First-principles data

The (100) surface plane of orthorhombic silver aluminate (8.0 Å film) was studied in HSE06, where its electron affinity equals 3.95 eV.
Cu2In2SiGeSe8 in C2, no. 5 was studied in PBEsol, where its E_form equals -0.38 eV/atom.
Within TASK, Ge substituting for Sb (next to 2 S) in Sb4S3Te3 in P1 (1 in 12) is found to have a calculated largest energy gap near the Fermi level of 1.142 eV and a calculated highest occupied to lowest unoccupied eigenvalue gap of 0.000 eV.
Within PBEsol, neutral Co(Sc) in ScCoBN in P4/nmm, no. 129 (32-atom cell) is found to have a density of states within about 0.4 eV of the Fermi energy of 0.451 states/eV per atom, a spin polarization ratio near the Fermi energy of -4.42 % and a maximum local spin moment of 2.100 μB.
Within optB88-vdW, the (11-20) surface of RhPd in P3m1 (9.5 Å film) is found to have a work function Φ of 5.11 eV.
Fe2Rh3Cu in P-3m1, no. 164 was studied in PBEsol, where its density of states within about 0.4 eV of the Fermi energy equals 0.994 states/eV per atom, its spin polarization ratio near the Fermi energy equals 17.67 %, its shear modulus (VRH average) equals 68.86 GPa, its Hill Young's modulus EH equals 187.1 GPa, its single-crystal elastic constant C11 equals 353.9 GPa and its single-crystal elastic constant C12 equals 171.7 GPa.
Within SOGGA, neutral S(Sn) (next to 2 Se and 4 Te) in Sn2SSeTe2 in C2/m, no. 12 (36-atom cell, from the pure elements) (remark: doubtful: it includes the strain energy of another functional's geometry) is found to have a formation energy E_f of 1.55 eV.
Within r2SCAN+rVV10, SnWSe4 in P2/m is found to have an average volume per atom of 24.1 Å^3/atom.
The (001) surface plane of SnS (tin monosulfide) in P212121, no. 19 (13.9 Å film) was studied in SevenNet-0 (machine-learned potential), where its γ_surf equals 0.13 J m⁻².
Within HSE06, HfZrAsP in P-6m2, no. 187 is found to have a density of states within about 0.4 eV of the Fermi energy of 0.234 states/eV per atom.
Within HSE06, the (100) surface plane of KHS (potassium hydrosulfide) in Cmcm, no. 63 (7.0 Å film) is found to have an IP of 5.15 eV.
Within BEEF-vdW, Br(O) in IrO2 (iridium oxide) in Pa-3, no. 205 (6.25% Br) is found to have a density of states within about 0.4 eV of the Fermi energy of 0.645 states/eV per atom.
The (110) surface plane of MnAuAg in I4mm, no. 107 (11.7 Å film) was studied in HSE06, where its density of states within about 0.2 eV of the Fermi energy equals 0.305 states/eV per atom and its maximum local spin moment equals 4.538 μB.
The (10-10) surface plane of MnFe in P-3m1, no. 164 (8.5 Å film) was studied in PBEsol (remark: doubtful), where its γ_surf equals 3.39 J m⁻².
Within PBEsol, the (010) surface plane of SnO (tin monoxide) in P212121, no. 19 (5.4 Å film) is found to have a γ_surf of 0.37 J m⁻².
Within r2SCAN, neutral Va(Sr) in Sr2OsH6 in Fm-3m, no. 225 (72-atom cell) (remark: doubtful) is found to have a maximum local spin moment of 0.239 μB.
Within MACE-MPA-0 (machine-learned potential), CoNi4Cu3 in P3m1, no. 156 is found to have an E_form of 0.04 eV/atom.
Nb substituting for V (6-fold site) in V7Ni6 in R-3m (1 in 28) was studied in r2SCAN+rVV10, where its density of states within about 0.4 eV of the Fermi energy equals 1.158 states/eV per atom.
Within PBEsol, neutral Va(K) in CsKNa2Te2 in P4mm, no. 99 (24-atom cell, from the pure elements) is found to have a formation energy E_f of 2.61 eV.
Within optPBE-vdW, the (10-10) surface of Hf3Au2CuAl3 in P-62m (11.6 Å film) is found to have a density of states within about 0.2 eV of the Fermi energy of 0.649 states/eV per atom.
Within PBEsol, Pd7InGe2 in I4/mmm is found to have a single-crystal elastic constant C33 of 234.7 GPa, a single-crystal elastic constant C44 of 53.53 GPa, a ν_VRH of 0.355, a vL (polycrystal) of 4.774 km/s, a transverse sound velocity vt of the polycrystalline aggregate of 2.263 km/s and a Debye temperature (elastic) of 301.6 K.
Co4Pd3 in Immm was studied in MEAM (force field) (remark: doubtful: it relaxed to a cell whose proportions differ from the given one's by over 8%), where its shear modulus (VRH average) equals 87.50 GPa, its Hill Young's modulus EH equals 232.3 GPa, its ν_VRH equals 0.327, its vL (polycrystal) equals 5.749 km/s, its transverse sound velocity vt of the polycrystalline aggregate equals 2.912 km/s and its Debye temperature (elastic) equals 415.9 K.
K2Li2TiS4 in P1, no. 1 was studied in r2SCAN (remark: doubtful), where its harmonic mean of the directional hole effective masses equals 5.236 m0.
A film with its surfaces parallel to the (100) planes of SrScIn (about 7 Å thick (on the ordered crystal's own axes), with Mg for the outermost In) was studied in TM, where its work function Φ equals 3.03 eV.
Lu2Au2Sn in P42/mnm, no. 136 was studied in r2SCAN, where its a-axis lattice constant equals 7.751 Å, its cell length c equals 7.332 Å, its calculated density equals 13.01 g/cm3, its mean nearest-neighbour (NN) spacing equals 2.894 Å and its shortest nearest-neighbor distance equals 2.822 Å.
Within LDA, S(Te) in ordered CdSe0.5Te0.5 in P3m1, no. 156 (1 in 9) (remark: doubtful: it includes the strain energy of another functional's geometry) is found to have a ΔE_sub of -0.62 eV.
Within r2SCAN+D3(BJ), K6ZnCdH10 in I-42m, no. 121 is found to have an average volume per atom of 17.4 Å^3/atom.
Rb3NbSe3Te in R3m, no. 160 was studied in MVS, where its calculated largest energy gap near the Fermi level equals 2.263 eV and its calculated highest occupied to lowest unoccupied eigenvalue gap equals 2.263 eV.
Within HSE06, AuAgCu2 in Pmmm, no. 47 (remark: doubtful: it includes the strain energy of another functional's geometry) is found to have an E_form of -0.01 eV/atom.
Within PET-MAD-S 1.6 (machine-learned potential), P(N) in Zr3GaN2 in P63/mmc, no. 194 (1 in 12) is found to have a ΔE_sub of 2.41 eV.
The (100) surface plane of Cu2NiAsS4 in I-42m, no. 121 (10.4 Å film) was studied in HISS (remark: doubtful), where its calculated minimum vertical band gap equals 0.421 eV.
Li(Ir) in IrAl3 in P63/mmc, no. 194 (5.56% Li) was studied in r2SCAN, where its a-axis lattice constant equals 4.266 Å, its cell length c equals 7.758 Å, its average nearest-neighbor distance at the 11-coordinate dopant site equals 2.636 Å and its volumetric strain based on volume per atom equals -0.028 %.